First-principles data

individual Pd atom on an uncovered GaAs(110) substrate, adsorbed without reacting with the surface by HSE06+D3(BJ)//r²SCAN+rVV10 (remark: the same calculation in r2SCAN+rVV10 missed its lab check) → adatom binding energy Eb, free-atom reference (positive = bound) 3.50 eV